optB86b-vdW on r2SCAN geometries predicts that a neutral molybdenum vacancy in MoSi₂ (space group I4/mmm, tetragonal) (remark: not checked against measurements; may not be converged with the cell's size) has an E_form vs. elemental bulk Mo of 3.64 eV. rev-vdW-DF2 gives AlF₂ on the (110) surface of molybdenum (remark: this method missed its lab check) a ΔEf (vs. Al(s), HF(g), H₂(g)) of -3.94 eV. rev-vdW-DF2 predicts that chain-C6 adsorbed on Rh(211) (chain-C6: a chain of bare carbon atoms) (remark: this method missed its lab check) has an E_form using CH₄ gas and H₂ gas as references of 8.74 eV. r2SCAN+rVV10//rev-vdW-DF2 gives the cyclo[C(CH₂CH₃)(O)CHCCHCHCH] surface species on ruthenium (0001) (remark: the same calculation in rev-vdW-DF2 missed its lab check) a ΔEf (vs. CH₄(g), H₂O(g), H₂(g)) of 7.36 eV. HSE06 (relaxed in HSE06) gives one added water molecule (whole or as two hydroxyls) in amorphous In-Zn oxide (In:Zn = 1:1) (at a site beside a void where it rests at charge 0 as two hydroxyls, with O bonded to Zn at 1.99 Å, Zn at 2.12 Å, Zn at 2.47 Å, and O bonded to Zn at 2.02 Å, In at 2.22 Å, Zn at 2.36 Å, Fermi level at the conduction band minimum, against water vapour) (remark: a learned potential made the glass; not checked against measurements, and a related check on crystals missed; without dispersion; one site in one model) a charged-state formation energy (q = 0) of -0.57 eV. r2SCAN+rVV10//rev-vdW-DF2 predicts that IrCp(CO) adsorbed on Ir(111) (remark: the same calculation in rev-vdW-DF2 missed its lab check) has a formation energy (reference phases: Ir(s), CH₄(g), H₂O(g), H₂(g)) of 6.47 eV. DD-PBE0 gives one F atom replacing one O atom in amorphous In-Ga oxide (In:Ga atomic ratio 1:5) (site: O, original coordination: 3 Ga (1.85, 1.85, 1.89 Å), Fermi level: CBM, reference states: ½F₂ and ½O₂) (remark: a learned potential made the glass; not checked against measurements; one site in one model; the ion has left its site, so it's more like an interstitial near a neutral vacancy) a charged-state formation energy (q = -1) of 0.39 eV. RPBE//rev-vdW-DF2 gives CH₃CH₂CH₂CH₂ adsorbed on the NiSi (010) facet terminated by nickel and silicon (b axis shortest, c axis longest) (remark: the same calculation in rev-vdW-DF2 missed its lab check) an E_form using CH₄ gas and H₂ gas as references of 2.71 eV. DFT (r2SCAN) predicts that fluorine substituting for oxygen in amorphous indium gallium zinc oxide (In:Ga:Zn = 3:2:1) (O site with d(O–Ga) = 1.87 Å, d(O–Zn) = 2.04, 2.09 Å and d(O–In) = 2.10 Å in the defect-free cell, εF at CBM, μ = ½E(F₂) and ½E(O₂)) (remark: a learned potential made the glass; not checked against measurements; one site in one model) has a charged-state formation energy (q = +1) of -0.76 eV. rev-vdW-DF2 gives TiI(ads) on Al₃Ti(110) with Al termination (remark: this method missed its lab check) a ΔEf (vs. Ti(s), HI(g), H₂(g)) of -1.54 eV. optB88-vdW//rev-vdW-DF2 predicts that the adsorbed CH₃CH₂CH species on the N-terminated (10-11) facet of ε-phase TaN (remark: the same calculation in rev-vdW-DF2 missed its lab check) has an E_form using CH₄ gas and H₂ gas as references of 1.02 eV. DD-PBE0 predicts that nitrogen substituting for oxygen in amorphous indium gallium zinc oxide (In:Ga:Zn = 4:2:3) (on a fourfold O site with Ga (1.89, 1.92 Å) and In (2.29, 2.30 Å) neighbors in the pristine host, Fermi energy at the conduction band edge, with respect to ½N₂ and ½O₂) (remark: a learned potential made the glass; not checked against measurements, and a related check on crystals missed; a single hole may be bound too weakly; one site in one model) has a charged-state formation energy (q = 0) of 4.49 eV. optB88-vdW//rev-vdW-DF2 gives Co(acac) adsorbed on Co/Si-terminated CoSi(100) (acac: acetylacetonate) (remark: the same calculation in rev-vdW-DF2 missed its lab check) a formation energy (reference phases: Co(s), CH₄(g), H₂O(g), H₂(g)) of 4.04 eV. rev-vdW-DF2 gives CCHCHCHC on Al/Rh-terminated RhAl(110) (remark: this method missed its lab check) an E_form using CH₄ gas and H₂ gas as references of 6.42 eV. RPBE//rev-vdW-DF2 gives Ti(CH3CH(CH3)O)2 adsorbed on Si-terminated C54-TiSi2(111) (remark: the same calculation in rev-vdW-DF2 missed its lab check) a formation energy (reference phases: Ti(s), CH₄(g), H₂O(g), H₂(g)) of 3.02 eV. DFT (r2SCAN) predicts that interstitial O in amorphous InGaZnO4 of low density (5.53 g/cm³) (at a site where it rests at charge 0 as a peroxide ion, with O bonded to Zn at 1.98 Å, In at 2.17 Å, and O bonded to Ga at 1.99 Å, Zn at 2.05 Å, In at 2.57 Å, Fermi level at the conduction band minimum, against ½O2) (remark: a learned potential made the glass; not checked against measurements, and a related check on crystals missed; a single hole may be bound too weakly; one site in one model) has a charged-state formation energy (q = -1) of 0.09 eV. DFT (r2SCAN) predicts that oxygen vacancy near the a-Al₂O₃/a-InGaZnO₄ interface (1.2 Å from interface 1 in a-Al₂O₃, coordinated by 2 Al and 1 Ga, EF at the a-InGaZnO₄ VBM, chemical potential referenced to O₂ molecules) (remark: one site in one model; includes a wider rearrangement of the stack; not converged with the cell's size; a lower structure may be missing; not checked against measurements) has a ΔHf (q = +2) of 0.12 eV. RPBE//rev-vdW-DF2 predicts that SiN(CH₃)₂ adsorbate on the silicon-terminated (112) face of tetragonal-phase WSi₂ (remark: the same calculation in rev-vdW-DF2 missed its lab check) has an E_form using CH₄, NH₃, SiH₄ and H₂ gases as references of 2.16 eV. r2SCAN+rVV10//rev-vdW-DF2 predicts that CHCN on Hf/N-terminated HfN(100) (remark: the same calculation in rev-vdW-DF2 missed its lab check; the program warned about an electronic state) has a ΔEf (vs. CH₄(g), NH₃(g), H₂(g)) of 2.18 eV. optB88-vdW//rev-vdW-DF2 gives the cyclic fragment cyclo[C(CH₂CH₃)(SiH₂)CHCHCHCH] on Ru/Si-terminated RuSi(110) with CsCl-type structure (remark: the same calculation in rev-vdW-DF2 missed its lab check) a ΔEf (vs. CH₄(g), SiH₄(g), H₂(g)) of 5.16 eV. DD-PBE0 gives N on O's site in amorphous In-Zn oxide (In:Zn = 5:1) (at an O site originally bonded to Zn at 1.97 Å, Zn at 2.01 Å, In at 2.16 Å, In at 2.18 Å, Fermi level at the conduction band minimum, against ½N2 and ½O2) (remark: a learned potential made the glass; not checked against measurements, and a related check on crystals missed; a single hole may be bound too weakly; one site in one model) a charged-state formation energy (q = 0) of 4.94 eV. DFT (r2SCAN) predicts that O-vacancy defect in an a-In-Ga-O film composition of In:Ga = 1:1 (atomic) (averaged across sites, EF at the CBM, relative to half the O₂ energy) (remark: a learned potential made the glass; not checked against measurements; some of its traps are shallow in r2SCAN, and may ionise in a larger cell) has a charged-state formation energy (q = 0) of 3.74 eV. HSE06 (relaxed in HSE06) gives one added water molecule (whole or as two hydroxyls) in amorphous Ga-Zn oxide (Ga:Zn = 1:1) (at a site beside a void where it rests at charge 0 as two hydroxyls, with O bonded to Zn at 2.10 Å, Zn at 2.16 Å, Ga at 2.16 Å, and O bonded to Ga at 1.88 Å, Zn at 2.17 Å, Zn at 2.44 Å, Fermi level at the conduction band minimum, against water vapour) (remark: a learned potential made the glass; not checked against measurements, and a related check on crystals missed; without dispersion; one site in one model) a charged-state formation energy (q = 0) of -0.86 eV. rev-vdW-DF2 predicts that adsorbed SiF on the Ni-terminated (100) surface of δ-Ni₂Si (axis convention b < a < c) (remark: this method missed its lab check) has a ΔEf (vs. HF(g), SiH₄(g), H₂(g)) of -1.98 eV. rev-vdW-DF2 predicts that CH₃C on Al/Sc-terminated Al₃Sc(111) (remark: this method missed its lab check) has an E_form using CH₄ gas and H₂ gas as references of 1.98 eV. hybrid DFT (HSE06) predicts that O_i near the interfaces of the HfO₂/SiO₂/Si(001) stack (1.4 Å into the amorphous SiO2 from interface 1, the upper (001) face of Si against SiO2, bonded to 2 Si at charge 0, Fermi level at the VBM of Si, against O2 molecules) (remark: one site in one model; the defect moves or rebonds away from this site; not converged with the cell's size; not checked against measurements) has a ΔHf (q = 0) of -4.43 eV. rev-vdW-DF2 predicts that CH₂CHCH₂ on Co/Si-terminated CoSi₂(110) (remark: this method missed its lab check) has an E_form using CH₄ gas and H₂ gas as references of 2.15 eV. DD-PBE0 predicts that an interstitial N2 molecule in amorphous In-Ga-Zn oxide (In:Ga:Zn = 2:1:2) (at a site beside a void where it rests at charge 0 as an N2 molecule, with N bonded to Zn at 2.34 Å, and N bonded to no metal, Fermi level at the conduction band minimum, against N2 gas) (remark: a learned potential made the glass; not checked against measurements; without dispersion; one site in one model) has a charged-state formation energy (q = 0) of 1.65 eV. rev-vdW-DF2 gives BF on the (110) surface of tungsten (remark: this method missed its lab check) a ΔEf (vs. BH₃(g), HF(g), H₂(g)) of -2.83 eV. HISS gives near-interfacial V_O in model 2 of an amorphous SiO₂/InGaZnO₄ bilayer, both layers amorphous (site with 2 Ga, 1 In and 1 Zn neighbors in amorphous InGaZnO₄, 6.4 Å away from interface 2, electron chemical potential at the a-InGaZnO₄ VBM, with respect to O₂ molecules) (remark: one site in one model; not checked against measurements) a ΔHf (q = 0) of 4.79 eV. r2SCAN+rVV10//rev-vdW-DF2 gives SiBrCl₂(ads) on Mo₅Si₃(110) with Si termination (remark: the same calculation in rev-vdW-DF2 missed its lab check) an E_form using HCl, SiH₄, HBr and H₂ gases as references of -3.64 eV. optB88-vdW//rev-vdW-DF2 predicts that CH₃N(CH)CHCN(CH₂)CH₃ on the (0001) surface of cobalt (remark: the same calculation in rev-vdW-DF2 missed its lab check) has a ΔEf (vs. CH₄(g), NH₃(g), H₂(g)) of 6.53 eV.